4H-SiC (P6_3mc, #186), pair made of a Ti-for-Si substitution and a Mg-for-Si substitution (Ti(Si)–Mg(Si)), 4H polytype, charge 0, spin 1, on the quasi-cubic site of Si and the quasi-cubic site of Si, about C1 symmetry, nucleus: Mg with 4 C at 2.04 to 2.14 Å, part of the defect, 2.14 Å from the atom with the most spin by r²SCAN on HSE06 geometries (remark: the ground state is unsure) => magnesium-25 quadrupole coupling constant eQV_zz/h -12.4 MHz, net unpaired spin inside the atomic Voronoi polyhedron 0.094 electrons
zinc-blende GaAs (F-43m), Mg on Ga's site next to interstitial H, charge -1, spin 1/2, about Cs symmetry, nucleus: Mg with 1 H at 2.08 Å and 4 As at 2.53 to 2.58 Å, part of the defect, 2.08 Å from the atom with the most spin by DD-PBE0 on HSE06 geometries (remark: this charge is never the stable one; not fully relaxed) => magnesium-25 quadrupole coupling constant eQV_zz/h 4.36 MHz, net unpaired spin inside the atomic Voronoi polyhedron 0.026 electrons
MgO (Fm-3m, #225), Sc-for-Mg substitution (Sc(Mg)), charge 0, spin 1/2, about D4h symmetry, nucleus: Mg with 6 O at 2.10 to 2.11 Å, 2.98 Å from the atom with the most spin, mean of 4 alike by r²SCAN on HSE06 geometries (remark: a mean over unlike nuclei or directions; another electronic state than HSE06's; not a gapped ground state in this method) => magnesium-25 quadrupole coupling constant eQV_zz/h 1.41 MHz, net unpaired spin inside the atomic Voronoi polyhedron 0.004 electrons
cubic GaP, pair made of a Mg-for-Ga substitution and a Mg-for-Ga substitution (Mg(Ga)–Mg(Ga)), charge -1, spin 1/2, about C2v symmetry, nucleus: Mg with 4 P at 2.45 to 2.49 Å, part of the defect, 2.49 Å from the atom with the most spin, mean of 2 alike by PBEsol on HSE06 geometries (remark: probably depends on the cell's size) => magnesium-25 quadrupole coupling constant eQV_zz/h 4.54 MHz, net unpaired spin inside the atomic Voronoi polyhedron 0.022 electrons
α-Al2O3 (R-3c, #167), pair made of a Mg-for-Al substitution and a Cl-for-O substitution (Mg(Al)–Cl(O)), charge +1, spin 1/2, about C1 symmetry, nucleus: Mg with 4 O at 1.86 to 2.22 Å and 1 Cl at 2.32 Å, part of the defect, 2.62 Å from the atom with the most spin by DD-PBE0 on HSE06 geometries (remark: this charge is never the stable one) => magnesium-25 quadrupole coupling constant eQV_zz/h 17.3 MHz, net unpaired spin inside the atomic Voronoi polyhedron 0.002 electrons
bixbyite In2O3, pair made of a Si-for-In substitution and a Mg-for-In substitution (Si(In)–Mg(In)), charge +1, spin 1/2, on the In site with 6 O at a mean 2.18 Å and the In site with 6 O at a mean 2.19 Å, about C1 symmetry, nucleus: Mg with 5 O at 2.06 to 2.15 Å, part of the defect, 2.13 Å from the atom with the most spin by r²SCAN on HSE06 geometries (remark: a lower, rearranged state exists) => magnesium-25 quadrupole coupling constant eQV_zz/h 7.75 MHz, net unpaired spin inside the atomic Voronoi polyhedron -0.005 electrons
polar orthorhombic HfO2 (Pca2_1, #29), pair made of a Ti-for-Hf substitution and a Mg-for-Hf substitution (Ti(Hf)–Mg(Hf)), charge -1, spin 1/2, about C1 symmetry, nucleus: Mg with 7 O at 2.08 to 2.46 Å, part of the defect, 2.08 Å from the atom with the most spin by PBEsol on HSE06 geometries (remark: this charge is never the stable one; the electron may be partly the host's own) => magnesium-25 quadrupole coupling constant eQV_zz/h 9.21 MHz, net unpaired spin inside the atomic Voronoi polyhedron -0.004 electrons